First-principles data

Compound & Space group & System & Method & Result & experiment \\
\hline
TaRhGe & Pnma, orthorhombic & - & DFT-PBE & volumetric mass density 12.69 g cm⁻³; energy above the convex hull of competing phases -73 meV per atom; cohesive energy per atom 6.41 eV per atom; DOS at E$_F$ 0.20 per eV per atom & - \\
anatase TiO2 & I41/amd & - & DFT-r2SCAN & volumetric mass density 3.88 g cm⁻³; cohesive energy per atom 6.78 eV per atom & density 3.87 g/cm³ (anatase, specific gravity), cohesive energy 6.5625 eV per atom (anatase, 0 K) \\
TlLuF$_4$ & Pmc2$_1$, orthorhombic & - & optB86b-vdW & volumetric mass density 8.09 g cm⁻³; energy above the convex hull of competing phases 60 meV per atom & - \\
Ni$_7$Si$_4$P$_8$ & C2/m, monoclinic & - & DFT-PBE & volumetric mass density 4.94 g cm⁻³; energy above the convex hull of competing phases 35 meV per atom; cohesive energy per atom 4.57 eV per atom; DOS at E$_F$ 0.15 per eV per atom & - \\
Co$_4$Si$_3$P & R3, rhombohedral & - & DFT-r2SCAN & volumetric mass density 6.93 g cm⁻³; energy above the convex hull of competing phases 120 meV per atom; cohesive energy per atom 4.91 eV per atom; DOS at E$_F$ 0.50 per eV per atom & - \\
BaZrTeO$_6$ & P$\bar{6}$c2, hexagonal & - & DFT-r2SCAN & volumetric mass density 5.15 g cm⁻³; cohesive energy per atom 5.54 eV per atom & - \\
Ca2Pt9B4 & P-3m1 & - & DFT-r2SCAN & volumetric mass density 13.35 g cm⁻³; cohesive energy per atom 5.98 eV per atom; DOS at E$_F$ 0.31 per eV per atom & - \\
cubic perovskite RbPbBr$_3$ & - & - & DFT-r2SCAN & volumetric mass density 4.26 g cm⁻³; energy above the convex hull of competing phases 58 meV per atom; cohesive energy per atom 2.92 eV per atom & - \\
Rb$_2$Mn$_3$S$_4$ & P1, triclinic & - & r2SCAN+rVV10 & volumetric mass density 3.58 g cm⁻³; energy above the convex hull of competing phases 24 meV per atom; cohesive energy per atom 4.00 eV per atom & Rb2Mn3S4 (orthorhombic, Cs2Mn3S4 type, Ibam): density 3.37 g/cm³ (single crystal, pycnometry) \\
Ti$_2$WO$_7$ & P2$_1$/m, monoclinic & - & r2SCAN+rVV10 & volumetric mass density 5.57 g cm⁻³; energy above the convex hull of competing phases 50 meV per atom; cohesive energy per atom 6.73 eV per atom & - \\
NaTl$_2$BiF$_6$ & C2/m, monoclinic & - & r2SCAN+rVV10 & volumetric mass density 7.19 g cm⁻³; energy above the convex hull of competing phases 36 meV per atom; cohesive energy per atom 3.77 eV per atom & - \\
Ba2HfSe4 & I4/mmm & - & r2SCAN+rVV10 & volumetric mass density 5.93 g cm⁻³; cohesive energy per atom 5.18 eV per atom & - \\
GeCl$_2$ & Pnma, orthorhombic & - & rev-vdW-DF2 & volumetric mass density 3.19 g cm⁻³; energy above the convex hull of competing phases -74 meV per atom & - \\
Li2SiN2 & I-42d & - & DFT-r2SCAN & volumetric mass density 2.53 g cm⁻³; energy above the convex hull of competing phases -51 meV per atom; cohesive energy per atom 4.60 eV per atom & - \\
Na$_5$Cu$_3$O$_6$ & C2, monoclinic & - & DFT-r2SCAN & volumetric mass density 3.51 g cm⁻³; energy above the convex hull of competing phases 43 meV per atom; cohesive energy per atom 3.62 eV per atom & - \\
CeCuSe2 & P21/c & - & DFT-r2SCAN & volumetric mass density 6.57 g cm⁻³; energy above the convex hull of competing phases -27 meV per atom; cohesive energy per atom 4.71 eV per atom & - \\
SrMnSb$_2$ & Imm2, orthorhombic & - & r2SCAN+rVV10 & volumetric mass density 5.72 g cm⁻³; cohesive energy per atom 3.51 eV per atom & - \\
MgRhPdH$_5$ & P4mm, tetragonal & - & DFT-r2SCAN & volumetric mass density 5.34 g cm⁻³; cohesive energy per atom 3.05 eV per atom; DOS at E$_F$ 0.156 per eV per atom & - \\
MgBe(SO$_4$)$_2$ & P$\bar{4}$, tetragonal & - & DFT-r2SCAN & volumetric mass density 2.26 g cm⁻³; energy above the convex hull of competing phases 49 meV per atom; cohesive energy per atom 4.85 eV per atom & - \\
K$_4$PbO$_4$ & I$\bar{4}$, tetragonal & spin-unpolarized & DFT-PBE & volumetric mass density 3.07 g cm⁻³; cohesive energy per atom 3.26 eV per atom & - \\
Na$_2$Mn(SO$_4$)F$_2$ & Cmcm, orthorhombic & - & DFT-r2SCAN & volumetric mass density 3.12 g cm⁻³; energy above the convex hull of competing phases 25 meV per atom; cohesive energy per atom 4.37 eV per atom & - \\
Ba$_3$Cd$_2$Sb$_2$Te$_2$ & R$\bar{3}$m, rhombohedral & - & r2SCAN+rVV10 & volumetric mass density 5.68 g cm⁻³; cohesive energy per atom 3.53 eV per atom & - \\
K4Li2Cd2S5 & I-4m2 & - & r2SCAN+rVV10 & volumetric mass density 3.00 g cm⁻³; energy above the convex hull of competing phases 54 meV per atom; cohesive energy per atom 3.13 eV per atom & - \\
CsV$_2$P$_5$O$_{16}$ & Pc, monoclinic & - & r2SCAN+U & volumetric mass density 3.15 g cm⁻³; energy above the convex hull of competing phases -9 meV per atom & - \\
Sr3MoO6 & P21/c & - & DFT-PBEsol & volumetric mass density 5.23 g cm⁻³ & - \\
MnO$_2$ & P$\bar{3}$1m, trigonal & - & r2SCAN+U & volumetric mass density 5.32 g cm⁻³ & MnO2 (pyrolusite, P42/mnm): density 5 g/cm³ (specific gravity) \\
NaSrSe$_2$ & R$\bar{3}$m, rhombohedral & spin-unpolarized & DFT-r2SCAN & volumetric mass density 3.93 g cm⁻³; cohesive energy per atom 3.41 eV per atom; DOS at E$_F$ 1.243 per eV per atom & - \\
infinite-layer SrFeO$_2$ & - & - & r2SCAN+U+rVV10 & volumetric mass density 5.32 g cm⁻³; energy above the convex hull of competing phases 23 meV per atom & - \\
Cu$_2$SiS$_3$ & Imm2, orthorhombic & - & DFT-r2SCAN & volumetric mass density 3.99 g cm⁻³; energy above the convex hull of competing phases 17 meV per atom; cohesive energy per atom 4.09 eV per atom & Cu2SiS3 (hexagonal (wurtzite), P63mc): density 3.81 g/cm³ (experimental, not X-ray) \\
chalcopyrite MgSiP2 & I-42d & - & r2SCAN+rVV10 & volumetric mass density 2.29 g cm⁻³; energy above the convex hull of competing phases -78 meV per atom; cohesive energy per atom 3.95 eV per atom & density 2.29 g/cm³ (chalcopyrite, from lattice constants) \\
CaEu$_2$H$_6$ & P$\bar{6}$2m, hexagonal & - & DFT-r2SCAN & volumetric mass density 5.10 g cm⁻³; energy above the convex hull of competing phases 4 meV per atom; cohesive energy per atom 2.95 eV per atom & - \\
TaWOs$_6$ & P6$_3$/mmc, hexagonal & - & DFT-PBE & volumetric mass density 20.94 g cm⁻³; energy above the convex hull of competing phases 19 meV per atom; cohesive energy per atom 8.45 eV per atom; DOS at E$_F$ 0.92 per eV per atom & - \\